Formula; Space group; System; Theory; Remark; Result
5-layer stack of MoS2 in AbA BcB CbC BaB AcA stacking; -; stacking notation starts at the bottom, capitals mark anions; r2SCAN+rVV10; not checked against measurements; "vacuum-aligned CBM at K (top-side vacuum reference) -4.551 eV; CBM weight on layer 1 from the bottom 100 %; CBM weight on layer 2 from the bottom 0.00 %; CBM weight on layer 3 from the bottom 0.00 %; CBM weight on layer 4 from the bottom 0.00 %; CBM weight on layer 5 from the bottom 0.00 %"
Te-doped 3C-SiC (F-43m) with 3.12% of the C sites substituted (1.5×10²¹ cm⁻³); -; periodically doped with neutral impurities, r2SCAN cell parameters from before doping, excluding SOC; r2SCAN meta-GGA; not checked against measurements; number of conduction electrons per impurity atom 2
amorphous In-Ga-Zn-O (In:Ga:Zn = 1:1:2); -; "O atom (bonded to 1 In, 1 Ga and 1 Zn; 3.08 Å from the defect) at interstitial H (charge +1; as a hydroxyl; nearest metals Zn at 2.3 Å, Zn at 2.5 Å, Ga at 2.5 Å, In at 2.9 Å and Ga at 3.0 Å)"; LAK on r2SCAN geometries; "such values missed their lab check; a learned potential made the glass"; NQCC C_Q for ¹⁷O 5.65 MHz
ZnCl2(ads) → ZnCl(ads) + Cl(ads) on the Rh(111) surface; -; -; optB88-vdW//rev-vdW-DF2; this method puts whole depositions too far uphill; reaction energy E_rxn, non-interacting separate adsorbates -0.29 eV
cation-codoped polar orthorhombic ZrO2 containing Al (3.12% of cation sites) and Ta (3.12% of cation sites); -; stress-free boundary conditions, one quasirandom Zr30AlTaO64 simulation cell, whole-cell polarization switching that swaps polar and spacer layers; r2SCAN+rVV10; "not checked against measurements; the band's highest image may be no saddle; another path to the same state is lower"; polarisation switching barrier 79.8 meV per formula unit
amorphous Si3N4 with 4.3 NH2 and 4.3 NH per nm²; -; methylsilane adsorbed, 1.16 nm² cell, gas at 10 Pa; transition-state theory on rev-vdW-DF2//r2SCAN+rVV10; "not checked against measurements; one patch of a glass that a learned potential made; the slab has a lower form"; log10 of the fractional coverage of physisorbed or chemisorbed intact molecules in equilibrium with the gas at 250 °C, not counting reactions -8.8
Tc + In system (two neutral atoms in free space); -; best candidate found for the electronic ground state; scalar-relativistic r2SCAN; -; highest occupied one-electron energy level at an internuclear separation of 2.4 Å -4.04 eV
bare Mo(110) slab; -; "surface Mo atom (bonded to 10 Mo, and to O and 2 N of the adsorbate; level with the adsorbate-free surface's top heavy atom) beside intact adsorbed N2O, adsorbed at an areal density of 0.89/nm²"; RPBE ΔSCF on r2SCAN+rVV10 geometries; at best metastable, as a reacted form is lower; "Mo 3d5/2 BE (vs. E_F, one-point calibration to experiment) 228.16 eV; ΔE_B(Mo 3d5/2) relative to the substrate line 0.27 eV"
bare GaN(10-10); -; C atom (bonded to 3 H and C) of intact adsorbed EtOH, coverage 1.01 per nm²; r2SCAN ΔSCF on r2SCAN+rVV10 geometries; "its lab check passed, but had no case like this; at best metastable, as a reacted form is lower"; C 1s binding energy (referenced to the vacuum level of the adsorbate-free surface, calibrated to one measured line) 290.06 eV
cubic RuAl; Pm-3m; V_Ru–V_Al complex; DFT (PBEsol); "the same calculation in r2SCAN missed its lab check on diffusion in compounds; its lowest form is 2 × Ru vacancy plus Ru on Al's site; a lower path may exist; uses lower magnetic states in which it wasn't relaxed"; "E_m 2.31 eV; activation enthalpy of diffusion, ΔH_f + ΔH_m, at stoichiometry and 300 °C 6.14 eV; migration barrier relative to the lowest metastable state along the path 2.12 eV; E_sp − E_unrec, saddle point minus unreconstructed defect 1.41 eV"
a-Al2O3 with an OH site density of 7.2 sites/nm²; -; reaction O-H* + Hf(MeCp)2Me2 → O-Hf(MeCp)Me2* + MeCpH (Hf(MeCp)2Me2 = dimethylbis(methylcyclopentadienyl)hafnium), A = 2.22 nm² per cell; ωB97M-V//r2SCAN+rVV10; "r2SCAN+rVV10 missed its lab check on barriers; one patch of a glass that a learned potential made; the slab has a lower form"; energy of the transition state with respect to the separated reactants -0.11 eV
clean (100)-oriented TiN surface; -; "reaction [C4H9S]* + Mo(PhEt)2 → [C4H9S]Mo(PhEt)* + PhEt (Mo(PhEt)2 = bis(ethylbenzene)molybdenum) at a full inhibitor layer of butanethiol (bound by BuSH → C4H9S* + ½ H2; 5.6 per nm²), less one molecule per cell,, A = 1.78 nm² per cell"; rev-vdW-DF2//r2SCAN+rVV10; "not checked against measurements; from a constrained structure, not a true saddle; its electronic state is in doubt; the reference layer relaxed to a lower form"; E_TS − E_IS, with the adsorbed state as initial state (IS) 3.75 eV
orthorhombic HfCoAs; Pnma; after r2SCAN structural relaxation, unit cell with b < a < c; r2SCAN meta-GGA; its Fermi surface is small, so slight doping could change this greatly; areal ballistic conductance for transport normal to the (111) plane 0.0454 ×10¹⁵ S/m²
AlN(10-10) with one NH2 adsorbed at each top-layer Al site and one H at each top-layer N site; -; "Al atom (in C4H10AlO; bonded to O and C, and to 2 N of the surface) of the adsorbed product of the step N-H* + AlMe2(OiPr) → N-AlMe(OiPr)* + CH4, adsorbed at an areal density of 1.08/nm²"; r2SCAN ΔSCF on r2SCAN+rVV10 geometries; "its lab check passed, but had no case like this; the product may have lower forms"; "ΔE_B(Al 2p3/2) relative to the substrate line 0.14 eV; Al 2p3/2 XPS shift due to initial-state effects, measured from the substrate's own peak -0.26 eV; final-state term of ΔE_B(Al 2p3/2) relative to the substrate peak 0.40 eV"
single Mo atom on freestanding 1T-TiS2 monolayer with two S vacancies at nearest sites on opposite faces; -; -; HSE06+rVV10 on r2SCAN+rVV10 geometries; "the same calculation in r2SCAN+rVV10 missed its lab check; the empty opening is metastable; a lower state that displaces an atom of the sheet isn't counted"; "E_sheet + E_free atom − E_sheet+atom at the most stable site 3.86 eV; ΔE at the most stable site, relative to an adatom on the defect-free sheet 0.01 eV"
wurtzite ZnO alloyed with Mg at 33.3% of the cation sites; -; (0001) thin film under +3% biaxial strain, one quasirandom Zn32Mg16O48 supercell; HSE06 on r2SCAN+rVV10 geometries; this method missed its lab check; computed E_gap (counting any defect levels) 3.28 eV
aniline adsorbed on bare Ge(100), with buckled dimers (p(2×2)); -; 0.78 intact molecules per nm²; RPBE-D3//r2SCAN+rVV10; the same calculation in r2SCAN+rVV10 missed its lab check; ΔE_ads (negative means binding) -0.92 eV
amorphous InGaZnO4 (cooled at 3 K/ps); -; "O atom (bonded to 3 In and 1 Ga; 2.95 Å from the defect) at an O vacancy (charge 0; the missing O was bonded to 3 Ga; nearest metals Ga at 1.7 Å, Ga at 1.9 Å, Ga at 2.4 Å, Ga at 2.8 Å and Zn at 3.3 Å)"; r2SCAN meta-GGA; "not checked against measurements; a learned potential made the glass; with the core hole its sign may differ"; "O 1s binding energy shift in the initial-state approximation, relative to the O mean in the pristine film 0.54 eV; O 1s binding energy shift without final-state effects, relative to the same atom in the absence of the defect -0.33 eV"
H at the coincidence boundary between Mo (110) and TiN (001); -; Γ = 1/0.84 atoms/nm², 12:10 interface supercell, twisted by 26.2°, TiN lattice strained -1.9% and -4.1%; DFT (PBEsol); "the same calculation in r2SCAN missed its lab check; an idealized interface, with no sites tried inside the TiN; the fracture surfaces are metastable"; free-surface minus interface segregation energy per solute atom (Rice-Wang, negative = embrittling), with the solute on the TiN fracture surface 0.88 eV
zinc-blende GaP; F-43m; B on P's site; HSE06 hybrid DFT; may be too deep; "charge-state transition level (0/−) referenced to the VBM 0.25 eV; charge-state transition level (0/−) under the CBM 2.01 eV; charge-state transition level (−/2−) referenced to the VBM 0.65 eV; charge-state transition level (−/2−) under the CBM 1.61 eV"
B4C; Cm; interstitial Cr; r2SCAN meta-GGA; a lower state may be missing; "unpaired-spin count for q = +3 3; unpaired-spin count for q = +2 4; unpaired-spin count for q = 0 0.0; unpaired-spin count for q = -2 0.0; local magnetic moment on the Cr atom in charge state +3, within its PAW sphere 2.23 μ_B; local magnetic moment on the Cr atom in charge state +2, within its PAW sphere 2.63 μ_B"
W native oxide, modeled as a-WO3 with 4.1 OH/nm²; -; reaction O-H* + MoCp2H2 → O-MoH(C5H5)2* + H2 (MoCp2H2 = bis(cyclopentadienyl)dihydridomolybdenum), 1.46 nm² surface unit cell, gas-phase pressure of 10 Pa; transition-state theory on optB88-vdW//r2SCAN+rVV10; "r2SCAN+rVV10 missed its lab check on sticking probabilities; an upper limit; from a constrained structure, not a true saddle; its electronic state is in doubt; one patch of a glass that a learned potential made; with estimated vibrations"; log10[k(250 °C)/s⁻¹] for the adsorbed precursor state reacting -10.5
α-quartz SiO2; -; substitutional Cr on the Si site (CrSi), charge -1, spin 3/2, about C2 symmetry, nucleus: O with 2 Si at 1.60 to 1.63 Å, 3.62 Å from the atom with the most spin, mean of 2 alike; r2SCAN on HSE06 geometries; -; "¹⁷O NQCC -5.35 MHz; integrated spin magnetization in the atom's Voronoi volume 0.002 electrons"
gas-phase reaction Mg(iPr-fmd)2 → Mg(iPr-fmd) + iPr-fmd; -; iPr-fmd: N,N'-diisopropylformamidinato; ωB97M(2)//PBE0-D3(BJ); not checked against measurements; BDE at 298 K 439.3 kJ mol⁻¹